Task: estimate the r²SCAN+rVV10 with HSE06 band edges result for R-3m Bi2Te3(0001) on P63mc ZnS(0001)A [4H polytype].
Answer: valence-band edge of Bi2Te3 above that of ZnS 1.50 eV and conduction-band edge of Bi2Te3 above that of ZnS -1.86 eV

Task: estimate the r²SCAN+rVV10 with HSE06 band edges result for ZnGeP2(100) deposited on GaP(100), coincidence cell 2 (remark: not checked against measurements).
Answer: valence-band edge of ZnGeP2 above that of GaP 0.11 eV

Q: What does r²SCAN+rVV10 with HSE06 band edges give for ZnSe(100) deposited on cubic C(100)?
A: The valence-band edge of ZnSe above that of C is 0.08 eV and the conduction-band edge of ZnSe above that of C is -2.89 eV.

Task: estimate the r²SCAN+rVV10 with HSE06 band edges result for BaSi2O5(100) deposited on PbI2(0001) [4H polytype] (remark: this method missed its lab check).
Answer: valence-band edge of BaSi2O5 above that of PbI2 -0.03 eV and conduction-band edge of BaSi2O5 above that of PbI2 4.60 eV

Task: estimate the r²SCAN+rVV10 with HSE06 band edges result for tetragonal BaTiO3(100) deposited on Ba2PdF6(100).
Answer: valence-band edge of BaTiO3 above that of Ba2PdF6 -0.09 eV and conduction-band edge of BaTiO3 above that of Ba2PdF6 -0.83 eV

Task: estimate the DFT-HSE06 result for MgGeAs2(001) deposited on InAs(100) (remark: not checked against measurements).
Answer: valence-band edge of MgGeAs2 above that of InAs -0.24 eV

Task: estimate the r²SCAN+rVV10 with HSE06 band edges result for Cmc21 ZrGeTe4(010) on I4mm Pb2ZrTiO6(100) [perovskite (110)].
Answer: valence-band edge of ZrGeTe4 above that of Pb2ZrTiO6 0.88 eV and conduction-band edge of ZrGeTe4 above that of Pb2ZrTiO6 -1.63 eV

Q: What does r²SCAN+rVV10 with HSE06 band edges give for Bi2Te3(0001) deposited on WS2(0001)?
A: The valence-band edge of Bi2Te3 above that of WS2 is 0.22 eV and the conduction-band edge of Bi2Te3 above that of WS2 is -1.19 eV.

Task: estimate the r²SCAN+rVV10 with HSE06 band edges result for ZnAs(010) deposited on SrTiO3(110).
Answer: valence-band edge of ZnAs above that of SrTiO3 2.36 eV and conduction-band edge of ZnAs above that of SrTiO3 -0.07 eV

Task: estimate the r²SCAN+rVV10 with HSE06 band edges result for Ge4As2Te7(0001) deposited on BaPdS2(110).
Answer: valence-band edge of Ge4As2Te7 above that of BaPdS2 0.51 eV and conduction-band edge of Ge4As2Te7 above that of BaPdS2 -0.57 eV

Task: estimate the r²SCAN+rVV10 with HSE06 band edges result for Amm2 BaTiO3(100) on P63/mmc MoSe2(0001).
Answer: valence-band edge of BaTiO3 above that of MoSe2 -1.73 eV and conduction-band edge of BaTiO3 above that of MoSe2 0.40 eV

Q: What does r²SCAN+rVV10 with HSE06 band edges give for Sr3BiN(110) deposited on ZrSe3(001) (remark: this method missed its lab check)?
A: The valence-band edge of Sr3BiN above that of ZrSe3 is 0.74 eV and the conduction-band edge of Sr3BiN above that of ZrSe3 is 0.38 eV.